DFT results

Calculations on Ti4IrRh [P4/mmm] with GGA-PBEsol (remark: without LO-TO splitting) yield a highest optical phonon frequency at Γ of 355 cm-1.